First-principles data

C incorporated on the O sublattice in monoclinic HfO2 (P21/c) (at the O site with 3 Hf neighbors (average distance 2.08 Å), spin moment 1 μB in the +1 charge state and 0 μB in the 0 charge state, with the 0 charge state in a metastable structure) was studied in DFT (r2SCAN) (remark: it has rearranged away from the named sites; one charge is never the lowest (negative U); the carrier changes its orbital on the way; such barriers missed their lab check, and real ones can be far lower), where its classical electron capture barrier at charge +1 from the configuration coordinate diagram equals 0.21 eV and its ΔEb for e⁻ capture (Marcus), initial charge state +1 equals 0.07 eV.
Within DD-r²SCAN, a Pt interstitial in 4H-SiC (total magnetization (μB): 0 for q = +2, 1 for q = +1) (remark: from an extrapolated curve; such barriers missed their lab check, and real ones can be far lower) is found to have a classical hole trapping barrier from configuration-coordinate potential energy curves, defect charge +1 before capture of 0.00 eV.
The Sc–vacancy complex (Sc(Ga)–Va(Ga)) in GaN (total magnetization (μB): 3 for q = 0, 2 for q = -1) was studied in DFT (r2SCAN) (remark: the spin is unsure; from an extrapolated curve; such barriers missed their lab check, and real ones can be far lower), where its classical electron capture barrier at charge 0 from the configuration coordinate diagram equals 0.98 eV and its classical hole trapping barrier from configuration-coordinate potential energy curves, defect charge -1 before capture equals 0.16 eV.
Within HISS, Br incorporated on the O sublattice in α-quartz SiO2 (total magnetization (μB): 0 for q = +1, 1 for q = 0) (remark: one vibration describes it poorly; from an extrapolated curve; such barriers missed their lab check, and real ones can be far lower) is found to have a classical electron capture barrier at charge +1 from the configuration coordinate diagram of 0.27 eV, a ΔEb for e⁻ capture (Marcus), initial charge state +1 of 0.08 eV and a Marcus barrier for hole capture in charge state 0 of 0.40 eV.
P on O's site in bixbyite In2O3 (Ia-3) (net spin 1 μB at charge +4 and 0 μB at charge +3) was studied in DD-r²SCAN (remark: it has rearranged away from the named sites; one charge is never the lowest (negative U); one vibration describes it poorly; the host also self-traps holes; such barriers missed their lab check, and real ones can be far lower), where its classical hole trapping barrier from configuration-coordinate potential energy curves, defect charge +3 before capture equals 0.27 eV and its Marcus barrier for hole capture in charge state +3 equals 0.19 eV.
Within DFT (r2SCAN), Pd incorporated on the Si sublattice in zincblende Si0.5Ge0.5 (alloy with ordered site occupancy, spin-only moment 0 μ_B at charge state 0, 1 μ_B at charge state -1) (remark: the same atoms are lower as another defect; the spin is unsure; the carrier changes its orbital on the way; from an extrapolated curve; such barriers missed their lab check, and real ones can be far lower) is found to have a classical hole trapping barrier from configuration-coordinate potential energy curves, defect charge -1 before capture of 0.76 eV.
N on Al's site in wurtzite AlN (P63mc) (net spin 1 μB at charge +3 and 0 μB at charge +2, in a metastable form at charge +2) was studied in hybrid DFT (HSE06) (remark: such barriers missed their lab check, and real ones can be far lower), where its classical hole trapping barrier from configuration-coordinate potential energy curves, defect charge +2 before capture equals 0.03 eV and its Marcus barrier for hole capture in charge state +2 equals 0.03 eV.
Within DFT (r2SCAN), Bi incorporated on the Si sublattice in β-Si3N4 (P63/m) (total magnetization (μB): 0 for q = -1, 1 for q = -2) (remark: it has rearranged away from the named sites; such barriers missed their lab check, and real ones can be far lower) is found to have a classical electron capture barrier at charge -1 from the configuration coordinate diagram of 0.01 eV and a ΔEb for e⁻ capture (Marcus), initial charge state -1 of 0.01 eV.
Within hybrid DFT (HSE06), N incorporated on the O sublattice in monoclinic ZnGaInO4 (P2/m) (cation-ordered structure, O site coordinated by 3 In + 1 Zn, average distance 2.12 Å, total magnetic moment 1 μB for q = +4 and 2 μB for q = +3, metastable configuration for q = +3) (remark: it has rearranged away from the named sites; one charge is never the lowest (negative U); an unsure charge correction; such barriers missed their lab check, and real ones can be far lower) is found to have a classical hole trapping barrier from configuration-coordinate potential energy curves, defect charge +3 before capture of 0.51 eV.
As incorporated on the O sublattice in beta-Ga2O3 (at the O site with 3 Ga neighbors (average distance 1.91 Å), spin moment 0 μB in the +3 charge state and 1 μB in the +2 charge state, with the +3 charge state in a metastable structure) was studied in HISS (remark: it has rearranged away from the named sites; one charge is never the lowest (negative U); the carrier changes its orbital on the way; the host also self-traps holes; such barriers missed their lab check, and real ones can be far lower), where its classical hole trapping barrier from configuration-coordinate potential energy curves, defect charge +2 before capture equals 0.46 eV and its Marcus barrier for hole capture in charge state +2 equals 0.13 eV.
The S–N complex (S(Si)–N(i)) in Si (total magnetization (μB): 0 for q = +1, 1 for q = 0) was studied in DFT (r2SCAN) (remark: depends on the cell's size; from an extrapolated curve; such barriers missed their lab check, and real ones can be far lower), where its classical electron capture barrier at charge +1 from the configuration coordinate diagram equals 0.00 eV.
Ag at a substitutional site in Ge (total magnetization (μB): 0 for q = +1, 1 for q = 0) was studied in DD-r²SCAN (remark: the spin is unsure; depends on the cell's size; from an extrapolated curve; such barriers missed their lab check, and real ones can be far lower), where its classical hole trapping barrier from configuration-coordinate potential energy curves, defect charge 0 before capture equals 0.04 eV.
Within DFT (r2SCAN), Cr on Zr's site in monoclinic ZrO2 (P21/c) (net spin 1 μB at charge +1 and 2 μB at charge 0) (remark: from an extrapolated curve; such barriers missed their lab check, and real ones can be far lower) is found to have a classical electron capture barrier at charge +1 from the configuration coordinate diagram of 1.56 eV and a ΔEb for e⁻ capture (Marcus), initial charge state +1 of 1.62 eV.
Within DFT (r2SCAN), a Rh interstitial in alpha-Al2O3 (total magnetization (μB): 1 for q = 0, 0 for q = -1) (remark: one vibration describes it poorly; such barriers missed their lab check, and real ones can be far lower) is found to have a classical electron capture barrier at charge 0 from the configuration coordinate diagram of 0.05 eV, a ΔEb for e⁻ capture (Marcus), initial charge state 0 of 0.01 eV and a Marcus barrier for hole capture in charge state -1 of 1.24 eV.